| compound | space group | case | functional | C_Q(⁶⁹Ga) [MHz] | integrated spin magnetization in the atom's Voronoi volume [electrons] |
|---|---|---|---|---|---|
| beta-Ga₂O₃ | C2/m | complex formed by lithium on the gallium site and zinc on the gallium site, charge 0, spin 1/2, on the Ga site with 4 O at a mean 1.84 Å and the Ga site with 4 O at a mean 1.84 Å, about C1 symmetry, nucleus: Ga with 6 O at 1.94 to 2.09 Å, 1.98 Å from the atom with the most spin | DD-PBE0 on HSE06 geometries | 11.5 | -0.005 |